Relaxed structures from a DFT study of Si2Cl6 adsorbed on θ-TaN(0001), with a full layer of NH in the places of the next N

They can include metastable forms and reference structures, such as a clean host or a free molecule. Learned potentials proposed many of the starting structures, and made any amorphous part.

A slab (Cl6H12N48Si2Ta48), relaxed in r2SCAN+rVV10 with the first 36 atoms held:
116
Lattice="10.1499 0 0 -5.0749 8.79 0 0 0 32" pbc="T T F"
Ta 0 0 5
Ta 5.075 0 5
Ta 2.537 1.465 5
Ta 7.612 1.465 5
Ta 0 2.93 5
Ta 5.075 2.93 5
Ta -2.537 4.395 5
Ta 2.537 4.395 5
Ta 0 5.86 5
Ta 5.075 5.86 5
Ta -2.537 7.325 5
Ta 2.537 7.325 5
N 3.383 0 6.44
N 8.458 0 6.44
N 0.846 1.465 6.44
N 5.921 1.465 6.44
N -1.692 2.93 6.44
N 3.383 2.93 6.44
N 0.846 4.395 6.44
N 5.921 4.395 6.44
N -1.692 5.86 6.44
N 3.383 5.86 6.44
N -4.229 7.325 6.44
N 0.846 7.325 6.44
Ta 0 0 7.88
Ta 5.075 0 7.88
Ta 2.537 1.465 7.88
Ta 7.612 1.465 7.88
Ta 0 2.93 7.88
Ta 5.075 2.93 7.88
Ta -2.537 4.395 7.88
Ta 2.537 4.395 7.88
Ta 0 5.86 7.88
Ta 5.075 5.86 7.88
Ta -2.537 7.325 7.88
Ta 2.537 7.325 7.88
N 8.458 -0.001 9.313
N 0.845 1.464 9.313
N 5.92 1.464 9.313
N 3.382 2.929 9.313
N 8.458 2.929 9.313
N 0.845 4.395 9.313
N 5.92 4.394 9.313
N -1.692 5.86 9.313
N 3.383 5.859 9.313
N -4.229 7.324 9.313
N 0.845 7.324 9.313
N -1.692 8.789 9.313
Ta 2.536 1.463 10.77
Ta 7.611 1.463 10.77
Ta -0.001 2.928 10.769
Ta 5.074 2.928 10.769
Ta 2.536 4.393 10.77
Ta 7.611 4.393 10.77
Ta -0.001 5.859 10.77
Ta 5.074 5.858 10.77
Ta -2.538 7.323 10.771
Ta 2.537 7.323 10.77
Ta -0.001 8.788 10.771
Ta 5.074 8.788 10.77
N 0.844 1.464 12.174
N 5.92 1.462 12.175
N 3.381 2.928 12.174
N 8.456 2.929 12.175
N 0.845 4.394 12.174
N 5.919 4.393 12.174
N -1.692 5.859 12.176
N 3.383 5.859 12.175
N 0.845 7.323 12.176
N 5.92 7.323 12.176
N -1.692 8.788 12.177
N 3.383 8.789 12.176
Ta 2.535 1.462 13.638
Ta 7.612 1.462 13.639
Ta -0.004 2.929 13.635
Ta 5.071 2.925 13.635
Ta 2.537 4.393 13.637
Ta 7.61 4.393 13.638
Ta -0.002 5.858 13.639
Ta 5.074 5.856 13.637
Ta -2.539 7.323 13.642
Ta 2.538 7.322 13.639
Ta -0.001 8.786 13.64
Ta 5.075 8.789 13.638
N 3.384 0.002 14.873
N 8.459 0 14.873
N 0.844 1.47 14.868
N 5.922 1.467 14.871
N -1.692 2.931 14.873
N 3.383 2.93 14.872
N 0.848 4.393 14.867
N 5.918 4.391 14.866
N -1.692 5.859 14.872
N 3.384 5.859 14.872
N 0.849 7.323 14.871
N 5.917 7.324 14.869
H 3.389 0.03 15.884
H 8.463 0.003 15.886
H 0.835 1.493 15.879
H 5.93 1.482 15.882
H -1.687 2.938 15.885
H 3.388 2.936 15.884
H 0.865 4.391 15.878
H 5.912 4.384 15.877
H -1.688 5.841 15.884
H 3.388 5.865 15.885
H 0.86 7.324 15.882
H 5.9 7.327 15.88
Cl 1.472 0.101 18.156
Cl 5.213 0.064 18.193
Cl 0.093 5.54 18.182
Cl 6.507 5.575 18.18
Si -2.937 7.233 19.129
Si -0.58 7.203 19.143
Cl -3.643 7.251 21.036
Cl 0.1 7.182 21.06

A slab (Cl6H12N48Si2Ta48), relaxed in r2SCAN+rVV10 with the first 36 atoms held:
116
Lattice="10.1499 0 0 -5.0749 8.79 0 0 0 32" pbc="T T F"
Ta 0 0 5
Ta 5.075 0 5
Ta 2.537 1.465 5
Ta 7.612 1.465 5
Ta 0 2.93 5
Ta 5.075 2.93 5
Ta -2.537 4.395 5
Ta 2.537 4.395 5
Ta 0 5.86 5
Ta 5.075 5.86 5
Ta -2.537 7.325 5
Ta 2.537 7.325 5
N 3.383 0 6.44
N 8.458 0 6.44
N 0.846 1.465 6.44
N 5.921 1.465 6.44
N -1.692 2.93 6.44
N 3.383 2.93 6.44
N 0.846 4.395 6.44
N 5.921 4.395 6.44
N -1.692 5.86 6.44
N 3.383 5.86 6.44
N -4.229 7.325 6.44
N 0.846 7.325 6.44
Ta 0 0 7.88
Ta 5.075 0 7.88
Ta 2.537 1.465 7.88
Ta 7.612 1.465 7.88
Ta 0 2.93 7.88
Ta 5.075 2.93 7.88
Ta -2.537 4.395 7.88
Ta 2.537 4.395 7.88
Ta 0 5.86 7.88
Ta 5.075 5.86 7.88
Ta -2.537 7.325 7.88
Ta 2.537 7.325 7.88
N 3.383 -0.001 9.313
N 8.458 -0.001 9.313
N 0.846 1.464 9.313
N 5.92 1.464 9.313
N -1.692 2.929 9.313
N 3.383 2.929 9.313
N 0.845 4.395 9.313
N 5.92 4.394 9.313
N -1.692 5.859 9.313
N 3.383 5.86 9.313
N -4.229 7.324 9.313
N 0.845 7.324 9.313
Ta 2.537 1.464 10.77
Ta 7.611 1.463 10.77
Ta -0.001 2.929 10.77
Ta 5.074 2.928 10.771
Ta 2.537 4.394 10.77
Ta 7.611 4.393 10.771
Ta -0.001 5.859 10.77
Ta 5.074 5.858 10.77
Ta -2.538 7.323 10.77
Ta 2.536 7.324 10.77
Ta -0.001 8.788 10.77
Ta 5.074 8.789 10.77
N 0.846 1.464 12.175
N 5.92 1.464 12.176
N -1.692 2.929 12.175
N 3.383 2.929 12.175
N 0.845 4.394 12.175
N 5.92 4.393 12.176
N -1.693 5.859 12.175
N 3.383 5.86 12.175
N 0.845 7.324 12.176
N 5.92 7.324 12.175
N -1.692 8.789 12.175
N 3.383 8.789 12.174
Ta 2.537 1.464 13.636
Ta 7.612 1.463 13.636
Ta -0.001 2.928 13.639
Ta 5.074 2.927 13.641
Ta 2.537 4.395 13.635
Ta 7.611 4.392 13.64
Ta -0.002 5.857 13.639
Ta 5.074 5.857 13.638
Ta -2.539 7.322 13.637
Ta 2.537 7.324 13.639
Ta -5.075 8.789 13.637
Ta -0.002 8.788 13.638
N 3.382 0 14.867
N 8.46 0.002 14.87
N 0.847 1.466 14.873
N 5.925 1.464 14.87
N -1.691 2.929 14.873
N 3.381 2.933 14.87
N 0.85 4.394 14.868
N 5.921 4.396 14.875
N -1.694 5.861 14.871
N 3.383 5.861 14.872
N 0.845 7.325 14.87
N 5.919 7.326 14.87
H 3.368 0.015 15.877
H 8.469 0.017 15.882
H 0.855 1.469 15.885
H 5.947 1.457 15.881
H -1.69 2.929 15.885
H 3.364 2.944 15.882
H 0.875 4.397 15.879
H 5.925 4.405 15.887
H -1.697 5.877 15.883
H 3.382 5.867 15.885
H 0.865 7.326 15.881
H 5.913 7.333 15.881
Cl 4.383 1.52 18.138
Cl -0.074 5.392 18.196
Cl -2.884 7.825 18.281
Cl 2.159 7.847 18.271
Si 0.511 7.073 19.184
Si -1.244 8.645 19.169
Cl 3.363 0.38 21.077
Cl 0.98 6.588 21.102

A slab (Cl6H12N48Si2Ta48), relaxed in r2SCAN+rVV10 with the first 36 atoms held:
116
Lattice="10.1499 0 0 -5.0749 8.79 0 0 0 32" pbc="T T F"
Ta 0 0 5
Ta 5.075 0 5
Ta 2.537 1.465 5
Ta 7.612 1.465 5
Ta 0 2.93 5
Ta 5.075 2.93 5
Ta -2.537 4.395 5
Ta 2.537 4.395 5
Ta 0 5.86 5
Ta 5.075 5.86 5
Ta -2.537 7.325 5
Ta 2.537 7.325 5
N 3.383 0 6.44
N 8.458 0 6.44
N 0.846 1.465 6.44
N 5.921 1.465 6.44
N -1.692 2.93 6.44
N 3.383 2.93 6.44
N 0.846 4.395 6.44
N 5.921 4.395 6.44
N -1.692 5.86 6.44
N 3.383 5.86 6.44
N -4.229 7.325 6.44
N 0.846 7.325 6.44
Ta 0 0 7.88
Ta 5.075 0 7.88
Ta 2.537 1.465 7.88
Ta 7.612 1.465 7.88
Ta 0 2.93 7.88
Ta 5.075 2.93 7.88
Ta -2.537 4.395 7.88
Ta 2.537 4.395 7.88
Ta 0 5.86 7.88
Ta 5.075 5.86 7.88
Ta -2.537 7.325 7.88
Ta 2.537 7.325 7.88
N 3.383 -0.001 9.313
N 8.458 -0.001 9.313
N 0.845 1.464 9.313
N 5.92 1.464 9.313
N -1.692 2.93 9.313
N 3.383 2.929 9.313
N 0.845 4.394 9.313
N 5.921 4.395 9.313
N -1.692 5.859 9.313
N 3.383 5.86 9.313
N -4.229 7.324 9.313
N 0.846 7.324 9.313
Ta 2.536 1.463 10.77
Ta 7.611 1.464 10.77
Ta -0.001 2.929 10.77
Ta 5.074 2.928 10.77
Ta 2.537 4.393 10.769
Ta 7.611 4.394 10.771
Ta -0.001 5.858 10.77
Ta 5.074 5.859 10.77
Ta -2.539 7.323 10.77
Ta 2.537 7.324 10.77
Ta -0.001 8.788 10.769
Ta 5.074 8.789 10.77
N 8.457 -0.001 12.175
N 0.845 1.465 12.175
N 5.92 1.463 12.174
N 3.384 2.928 12.174
N 8.457 2.929 12.176
N 0.846 4.394 12.174
N 5.92 4.394 12.177
N -1.693 5.859 12.177
N 3.383 5.859 12.174
N 0.845 7.323 12.174
N 5.92 7.325 12.176
N -1.693 8.789 12.174
Ta 10.148 0 13.638
Ta 2.535 1.463 13.637
Ta 7.61 1.463 13.637
Ta -0.001 2.929 13.638
Ta 5.075 2.927 13.638
Ta 2.539 4.392 13.635
Ta 7.611 4.393 13.642
Ta -0.001 5.857 13.638
Ta 5.074 5.859 13.639
Ta -2.539 7.323 13.639
Ta 2.536 7.324 13.638
Ta -0.002 8.785 13.635
N 3.385 0.003 14.869
N 8.458 0.001 14.872
N 0.847 1.467 14.873
N 5.918 1.461 14.868
N -1.69 2.928 14.87
N 3.384 2.931 14.872
N 0.851 4.396 14.868
N 5.919 4.396 14.873
N -1.69 5.862 14.873
N 3.381 5.86 14.869
N -4.23 7.329 14.87
N 0.846 7.325 14.872
H 3.393 0.024 15.879
H 8.462 0.008 15.885
H 5.918 1.449 15.878
H 0.848 1.471 15.885
H -1.68 2.918 15.881
H 3.388 2.938 15.884
H 0.874 4.401 15.879
H 5.9 4.394 15.884
H -1.669 5.882 15.884
H 3.37 5.867 15.88
H -4.23 7.343 15.881
H 0.848 7.331 15.884
Cl 6.631 2.691 18.184
Cl -0.614 4.289 18.172
Cl 4.835 5.969 18.189
Cl -2.407 7.564 18.198
Si 7.755 4.094 19.139
Si -3.529 6.158 19.149
Cl 8.097 3.485 21.049
Cl -3.86 6.754 21.065

A slab (Cl6H12N48Si2Ta48), relaxed in r2SCAN+rVV10 with the first 36 atoms held:
116
Lattice="10.1499 0 0 -5.0749 8.79 0 0 0 32" pbc="T T F"
Ta 0 0 5
Ta 5.075 0 5
Ta 2.537 1.465 5
Ta 7.612 1.465 5
Ta 0 2.93 5
Ta 5.075 2.93 5
Ta -2.537 4.395 5
Ta 2.537 4.395 5
Ta 0 5.86 5
Ta 5.075 5.86 5
Ta -2.537 7.325 5
Ta 2.537 7.325 5
N 3.383 0 6.44
N 8.458 0 6.44
N 0.846 1.465 6.44
N 5.921 1.465 6.44
N -1.692 2.93 6.44
N 3.383 2.93 6.44
N 0.846 4.395 6.44
N 5.921 4.395 6.44
N -1.692 5.86 6.44
N 3.383 5.86 6.44
N -4.229 7.325 6.44
N 0.846 7.325 6.44
Ta 0 0 7.88
Ta 5.075 0 7.88
Ta 2.537 1.465 7.88
Ta 7.612 1.465 7.88
Ta 0 2.93 7.88
Ta 5.075 2.93 7.88
Ta -2.537 4.395 7.88
Ta 2.537 4.395 7.88
Ta 0 5.86 7.88
Ta 5.075 5.86 7.88
Ta -2.537 7.325 7.88
Ta 2.537 7.325 7.88
N 3.383 -0.001 9.313
N 8.458 -0.001 9.313
N 0.845 1.464 9.313
N 5.92 1.465 9.313
N -1.692 2.929 9.313
N 3.382 2.929 9.313
N 0.845 4.394 9.313
N 5.92 4.395 9.313
N -1.692 5.86 9.313
N 3.383 5.86 9.313
N -4.229 7.324 9.313
N 0.846 7.324 9.313
Ta 2.536 1.463 10.77
Ta 7.611 1.463 10.77
Ta -0.001 2.928 10.77
Ta 5.074 2.929 10.769
Ta 2.536 4.394 10.77
Ta 7.611 4.394 10.77
Ta -0.001 5.859 10.77
Ta 5.074 5.859 10.77
Ta -2.538 7.324 10.77
Ta 2.536 7.324 10.771
Ta -0.001 8.789 10.77
Ta 5.074 8.788 10.77
N 8.458 -0.001 12.176
N 0.845 1.464 12.175
N 5.92 1.466 12.175
N 3.381 2.929 12.175
N 8.457 2.929 12.175
N 0.845 4.394 12.175
N 5.92 4.395 12.174
N -1.692 5.859 12.174
N 3.382 5.86 12.176
N 0.845 7.324 12.175
N 5.92 7.324 12.175
N -1.692 8.789 12.175
Ta 2.536 1.461 13.638
Ta 7.611 1.463 13.639
Ta -0.002 2.928 13.637
Ta 5.071 2.931 13.634
Ta 2.535 4.394 13.637
Ta 7.611 4.393 13.636
Ta -0.002 5.857 13.636
Ta 5.072 5.859 13.64
Ta -2.539 7.322 13.638
Ta 2.536 7.325 13.641
Ta 0.001 8.789 13.638
Ta 5.075 8.787 13.638
N 8.46 0.002 14.874
N 0.843 1.466 14.871
N 5.918 1.472 14.867
N -1.692 2.932 14.872
N 3.381 2.93 14.866
N 0.845 4.395 14.871
N 5.923 4.396 14.869
N -1.691 5.86 14.871
N 3.382 5.861 14.874
N -4.228 7.326 14.874
N 0.844 7.323 14.871
N -1.689 8.789 14.87
H 3.401 0 15.881
H 8.486 0.014 15.885
H 0.836 1.486 15.882
H 5.915 1.503 15.876
H -1.688 2.938 15.885
H 3.378 2.938 15.877
H 0.849 4.4 15.884
H 5.946 4.394 15.88
H -1.686 5.864 15.883
H 3.378 5.865 15.887
H -4.223 7.331 15.886
H 0.828 7.305 15.882
Cl 6.476 0.147 18.058
Cl 2.478 1.244 18.173
Cl 4.513 3.872 18.195
Si 3.856 2.27 19.267
Si 5.651 0.872 19.771
Cl 7.045 1.94 20.799
Cl -0.092 8.115 20.911
Cl 3.008 2.915 21

A slab (Cl6H12N48Si2Ta48), relaxed in r2SCAN+rVV10 with the first 36 atoms held:
116
Lattice="10.1499 0 0 -5.0749 8.79 0 0 0 32" pbc="T T F"
Ta 0 0 5
Ta 5.075 0 5
Ta 2.537 1.465 5
Ta 7.612 1.465 5
Ta 0 2.93 5
Ta 5.075 2.93 5
Ta -2.537 4.395 5
Ta 2.537 4.395 5
Ta 0 5.86 5
Ta 5.075 5.86 5
Ta -2.537 7.325 5
Ta 2.537 7.325 5
N 3.383 0 6.44
N 8.458 0 6.44
N 0.846 1.465 6.44
N 5.921 1.465 6.44
N -1.692 2.93 6.44
N 3.383 2.93 6.44
N 0.846 4.395 6.44
N 5.921 4.395 6.44
N -1.692 5.86 6.44
N 3.383 5.86 6.44
N -4.229 7.325 6.44
N 0.846 7.325 6.44
Ta 0 0 7.88
Ta 5.075 0 7.88
Ta 2.537 1.465 7.88
Ta 7.612 1.465 7.88
Ta 0 2.93 7.88
Ta 5.075 2.93 7.88
Ta -2.537 4.395 7.88
Ta 2.537 4.395 7.88
Ta 0 5.86 7.88
Ta 5.075 5.86 7.88
Ta -2.537 7.325 7.88
Ta 2.537 7.325 7.88
N 8.458 0 9.311
N 0.845 1.466 9.313
N 5.92 1.464 9.312
N -1.692 2.931 9.313
N 3.382 2.929 9.311
N 0.844 4.396 9.315
N 5.922 4.395 9.312
N -1.691 5.86 9.315
N 3.384 5.86 9.312
N -4.227 7.325 9.314
N 0.844 7.322 9.314
N -1.694 8.787 9.314
Ta 0.001 0.001 10.77
Ta 2.534 1.463 10.768
Ta 7.609 1.463 10.767
Ta -0.002 2.934 10.768
Ta 5.074 2.926 10.766
Ta -2.536 4.397 10.768
Ta 2.537 4.396 10.769
Ta -0.003 5.859 10.78
Ta 5.079 5.86 10.765
Ta -2.537 7.322 10.779
Ta 2.537 7.322 10.767
Ta -0.004 8.784 10.768
N 8.457 0.001 12.172
N 0.838 1.473 12.171
N 5.915 1.456 12.171
N 3.383 2.928 12.172
N 8.451 2.932 12.172
N 0.842 4.403 12.184
N 5.925 4.39 12.171
N -1.687 5.864 12.183
N 3.393 5.858 12.167
N -4.219 7.327 12.183
N 0.842 7.315 12.179
N -1.7 8.781 12.179
Ta 0.003 0.009 13.636
Ta 2.523 1.463 13.629
Ta 7.602 1.466 13.635
Ta 5.076 2.921 13.634
Ta -0.021 2.952 13.639
Ta 2.543 4.402 13.632
Ta 7.601 4.385 13.63
Ta 5.102 5.856 13.633
Ta 2.545 7.314 13.624
Ta -0.015 8.768 13.631
Ta -0.006 5.859 13.69
Ta -2.534 7.309 13.683
N 3.372 0.034 14.848
N 3.396 5.861 14.846
N 0.89 7.338 14.842
N 8.456 0.003 14.857
N 0.842 1.474 14.856
N 5.915 1.457 14.857
N 3.38 2.931 14.857
N 8.451 2.919 14.861
N 0.873 4.381 14.867
N 5.905 4.383 14.851
N 5.894 7.338 14.855
N -1.627 5.959 15.297
H -2.046 5.015 15.519
H 3.428 0.114 15.858
H 5.903 1.439 15.871
H 0.853 1.493 15.869
H 3.375 2.934 15.871
H 8.426 2.886 15.878
H 0.951 4.272 15.871
H 5.917 4.361 15.868
H 3.373 5.864 15.859
H 5.877 7.334 15.87
H 0.928 7.44 15.852
H 3.374 8.784 15.87
Si -1.538 6.235 17.097
Cl -0.338 8.089 17.529
Cl 7.425 4.266 17.626
Cl -3.21 7.267 17.872
Cl 0.379 3.077 18.048
Cl 2.079 5.806 18.078
Si 0.139 5.116 18.354
Cl -0.336 5.402 20.31

A slab (Cl6H12N48Si2Ta48), relaxed in rev-vdW-DF2 with the first 36 atoms held:
116
Lattice="10.1844 0 0 -5.0922 8.8199 0 0 0 32.1088" pbc="T T F"
Ta 0 0 5.017
Ta 5.092 0 5.017
Ta 2.546 1.47 5.017
Ta 7.638 1.47 5.017
Ta 0 2.94 5.017
Ta 5.092 2.94 5.017
Ta -2.546 4.41 5.017
Ta 2.546 4.41 5.017
Ta 0 5.88 5.017
Ta 5.092 5.88 5.017
Ta -2.546 7.35 5.017
Ta 2.546 7.35 5.017
N 3.394 0 6.462
N 8.487 0 6.462
N 0.849 1.47 6.462
N 5.941 1.47 6.462
N -1.698 2.94 6.462
N 3.395 2.94 6.462
N 0.849 4.41 6.462
N 5.941 4.41 6.462
N -1.698 5.88 6.462
N 3.394 5.88 6.462
N -4.243 7.35 6.462
N 0.849 7.35 6.462
Ta 0 0 7.907
Ta 5.092 0 7.907
Ta 2.546 1.47 7.907
Ta 7.638 1.47 7.907
Ta 0 2.94 7.907
Ta 5.092 2.94 7.907
Ta -2.546 4.41 7.907
Ta 2.546 4.41 7.907
Ta 0 5.88 7.907
Ta 5.092 5.88 7.907
Ta -2.546 7.35 7.907
Ta 2.546 7.35 7.907
N 3.395 0 9.345
N 8.487 0 9.345
N 0.848 1.47 9.345
N 5.941 1.47 9.345
N -1.698 2.94 9.345
N 3.395 2.94 9.345
N 0.848 4.41 9.345
N 5.941 4.41 9.345
N -1.697 5.88 9.345
N 3.395 5.88 9.345
N -4.244 7.35 9.344
N 0.848 7.35 9.345
Ta 10.184 0 10.806
Ta 2.545 1.469 10.806
Ta 7.637 1.469 10.806
Ta -0.001 2.94 10.807
Ta 5.092 2.939 10.806
Ta -2.547 4.409 10.807
Ta 2.546 4.409 10.806
Ta -0.001 5.879 10.807
Ta 5.092 5.879 10.806
Ta -2.547 7.349 10.806
Ta 2.546 7.349 10.806
Ta -0.001 8.819 10.806
N 3.394 0 12.215
N 8.487 0 12.215
N 0.848 1.471 12.216
N 5.941 1.47 12.215
N -1.698 2.94 12.217
N 3.395 2.94 12.215
N 0.849 4.41 12.215
N 5.941 4.41 12.217
N -1.698 5.88 12.217
N 3.395 5.88 12.215
N 0.849 7.349 12.215
N -4.244 7.351 12.215
Ta 10.183 0.001 13.682
Ta 2.545 1.47 13.682
Ta 7.637 1.469 13.681
Ta -0.001 2.94 13.683
Ta 5.092 2.938 13.683
Ta 2.547 4.408 13.68
Ta 7.637 4.41 13.685
Ta -0.001 5.878 13.683
Ta 5.091 5.88 13.682
Ta 2.545 7.349 13.683
Ta -2.547 7.35 13.681
Ta -0.001 8.817 13.681
N 3.397 0.004 14.919
N 8.487 0.002 14.923
N 0.849 1.472 14.924
N 5.941 1.468 14.92
N 3.395 2.942 14.924
N 8.487 2.938 14.92
N 0.852 4.412 14.922
N 5.939 4.413 14.923
N -1.697 5.884 14.923
N 3.393 5.88 14.92
N -4.243 7.354 14.918
N 0.849 7.351 14.924
H 3.4 0.016 15.94
H 8.491 0.01 15.945
H 0.851 1.474 15.946
H 5.952 1.459 15.941
H -1.691 2.93 15.941
H 3.396 2.948 15.946
H 0.874 4.417 15.943
H 5.922 4.412 15.943
H -1.681 5.901 15.943
H 3.39 5.875 15.941
H -4.244 7.369 15.939
H 0.852 7.357 15.946
Cl -0.887 4.284 18.242
Cl 6.247 2.92 18.323
Cl 4.744 6.381 18.314
Cl -2.385 7.73 18.348
Si 7.514 4.238 19.253
Si -3.634 6.4 19.287
Cl 7.851 3.599 21.169
Cl -3.926 7.003 21.222

A slab (Cl6H12N48Si2Ta48), relaxed in vdW-DF2 with the first 36 atoms held:
116
Lattice="10.427 0 0 -5.2135 9.03 0 0 0 32.8736" pbc="T T F"
Ta 0 0 5.136
Ta 5.214 0 5.136
Ta 2.606 1.505 5.136
Ta 7.82 1.505 5.136
Ta 0 3.01 5.136
Ta 5.214 3.01 5.136
Ta -2.606 4.515 5.136
Ta 2.606 4.515 5.136
Ta 0 6.02 5.136
Ta 5.213 6.02 5.136
Ta -2.606 7.525 5.136
Ta 2.606 7.525 5.136
N 3.475 0 6.616
N 8.689 0 6.616
N 0.869 1.505 6.616
N 6.083 1.505 6.616
N -1.738 3.01 6.616
N 3.475 3.01 6.616
N 0.869 4.515 6.616
N 6.083 4.515 6.616
N -1.738 6.02 6.616
N 3.475 6.02 6.616
N -4.345 7.525 6.616
N 0.869 7.525 6.616
Ta 0 0 8.095
Ta 5.214 0 8.095
Ta 2.606 1.505 8.095
Ta 7.82 1.505 8.095
Ta 0 3.01 8.095
Ta 5.214 3.01 8.095
Ta -2.606 4.515 8.095
Ta 2.606 4.515 8.095
Ta 0 6.02 8.095
Ta 5.213 6.02 8.095
Ta -2.606 7.525 8.095
Ta 2.606 7.525 8.095
N 3.475 -0.001 9.566
N 8.689 -0.001 9.566
N 0.868 1.504 9.566
N 6.082 1.504 9.566
N -1.738 3.009 9.566
N 3.475 3.009 9.566
N 0.869 4.514 9.566
N 6.082 4.514 9.566
N -1.738 6.019 9.566
N 3.475 6.019 9.566
N -4.345 7.524 9.566
N 0.869 7.524 9.566
Ta 2.606 1.504 11.065
Ta 7.819 1.504 11.064
Ta -0.001 3.009 11.065
Ta 5.213 3.009 11.065
Ta 2.606 4.514 11.065
Ta 7.819 4.514 11.066
Ta -0.001 6.018 11.065
Ta 5.213 6.019 11.065
Ta -2.608 7.523 11.065
Ta 2.606 7.524 11.065
Ta -0.001 9.028 11.064
Ta 5.213 9.029 11.065
N 8.688 -0.001 12.506
N 0.868 1.504 12.507
N 6.081 1.503 12.505
N 3.476 3.008 12.506
N 8.688 3.009 12.507
N 0.869 4.514 12.506
N 6.082 4.514 12.508
N -1.739 6.019 12.508
N 3.476 6.019 12.506
N 0.869 7.523 12.506
N 6.082 7.525 12.507
N -1.739 9.029 12.506
Ta 10.425 -0.001 14.01
Ta 2.605 1.503 14.011
Ta 7.818 1.503 14.008
Ta -0.001 3.01 14.01
Ta 5.213 3.007 14.01
Ta 2.608 4.513 14.009
Ta 7.819 4.513 14.014
Ta -0.001 6.017 14.01
Ta 5.213 6.019 14.011
Ta -2.608 7.523 14.01
Ta 2.606 7.523 14.011
Ta -0.002 9.025 14.009
N 3.476 0.002 15.259
N 8.689 0.001 15.261
N 0.869 1.506 15.262
N 6.081 1.501 15.256
N 3.476 3.01 15.262
N 8.689 3.006 15.257
N 0.872 4.516 15.259
N 6.08 4.514 15.261
N -1.736 6.02 15.26
N 3.474 6.02 15.26
N -4.345 7.528 15.257
N 0.869 7.525 15.262
H 3.474 0.013 16.276
H 8.691 0.007 16.279
H 0.869 1.508 16.279
H 6.085 1.493 16.273
H -1.727 2.993 16.272
H 3.477 3.013 16.279
H 0.885 4.524 16.276
H 6.059 4.509 16.277
H -1.716 6.037 16.276
H 3.467 6.021 16.277
H -4.348 7.541 16.273
H 0.872 7.527 16.279
Cl 5.12 6.205 18.648
Cl 6.65 2.717 18.691
Cl -0.689 4.088 18.663
Cl -2.22 7.579 18.692
Si 7.913 4.056 19.649
Si -3.488 6.242 19.647
Cl 8.214 3.42 21.597
Cl -3.801 6.879 21.593
